Relaxed structures from a DFT study of a free-standing (101) film of 8 cation layers cut from polar orthorhombic (Pca21) HfO2; polar axis c, 1×2 cell, with 1 × (OH⁻ added on the positive face and H⁺ added on the negative face) per 73 Å² cell

They can include metastable forms, forms that only their symmetry keeps from distorting, and reference structures, such as a clean host or a free molecule. Many lattices were held, and may come from another functional. Learned potentials proposed many of the starting structures, and made any amorphous part.

A film (2 H, 32 Hf and 65 O atoms), relaxed in r2SCAN+rVV10:
99
Lattice="5.0147 0 0 0 14.5163 0 0 0 29.1" pbc="T T F"
H 4.109 1.463 7.023
O 1.854 13.158 7.281
O 2.088 5.871 7.419
O 4.333 0.916 7.781
O 1.995 2.216 8.096
Hf 1.26 4.203 8.245
O 2.177 9.414 8.156
O 4.533 10.668 8.211
Hf 1.275 11.496 8.225
Hf 1.223 0.277 8.333
O 4.403 3.621 8.309
Hf 1.462 7.508 8.44
O 0.295 5.967 9.123
O 0.327 13.128 9.217
Hf 3.654 2.216 9.61
Hf 3.676 9.617 9.735
O 2.649 0.113 9.883
O 2.735 7.365 9.918
O 0.309 8.456 9.939
O 2.323 11.378 9.937
O 2.256 4.037 9.965
O 0.323 1.198 10.102
Hf 3.781 5.492 10.309
Hf 3.749 12.911 10.371
O 4.667 3.812 10.928
O 4.663 11.121 10.905
O 2.735 2.044 11.627
O 2.685 9.342 11.63
Hf 1.38 0.378 11.725
Hf 1.363 7.615 11.726
O 4.676 6.506 11.847
O 2.329 5.593 11.926
O 4.65 13.807 11.931
Hf 1.372 3.665 12.011
Hf 1.346 10.958 12.019
O 2.307 12.86 11.973
O 0.425 1.955 12.747
O 0.367 9.2 12.667
O 2.323 0.223 13.604
O 0.365 4.587 13.64
Hf 3.683 5.696 13.607
O 2.322 7.491 13.56
O 0.335 11.82 13.643
O 2.72 3.666 13.715
O 2.689 10.923 13.731
Hf 3.669 12.963 13.65
Hf 3.706 1.812 13.812
Hf 3.696 9.078 13.82
O 4.655 0.071 14.542
O 4.668 7.328 14.488
Hf 1.355 3.802 15.406
O 2.681 5.589 15.402
Hf 1.337 11.052 15.42
O 2.671 12.838 15.437
O 4.681 2.674 15.468
O 4.664 9.934 15.461
O 2.327 1.804 15.558
O 2.319 9.046 15.56
Hf 1.323 7.195 15.65
Hf 1.332 14.476 15.661
O 0.33 5.427 16.316
O 0.324 12.691 16.3
Hf 3.673 1.964 17.225
O 2.393 3.702 17.178
Hf 3.653 9.202 17.243
O 2.362 10.956 17.2
O 0.331 0.787 17.309
O 0.309 8.042 17.262
O 2.692 7.165 17.389
O 2.699 14.441 17.396
Hf 3.672 5.282 17.486
Hf 3.668 12.551 17.454
O 4.698 10.827 18.144
O 4.714 3.538 18.171
Hf 1.332 0.01 19.036
Hf 1.315 7.273 19.017
O 2.627 1.82 19.078
O 2.611 9.091 19.06
O 2.269 5.265 19.213
O 4.612 6.174 19.164
O 2.267 12.537 19.183
O 4.612 13.439 19.154
Hf 1.247 10.713 19.497
Hf 1.238 3.503 19.583
O 0.225 8.894 19.912
O 0.278 1.596 20.017
O 2.226 7.243 20.787
Hf 3.642 12.638 20.809
Hf 3.543 1.563 20.902
Hf 3.68 5.542 20.896
O 2.301 14.457 20.875
O 0.194 4.288 21.013
Hf 3.571 8.738 20.956
O 0.29 11.622 20.967
O 2.817 10.682 21.122
O 2.739 3.361 21.184
O 4.366 7.113 21.897
O 4.443 14.3 21.972
H 0.391 14.27 22.077
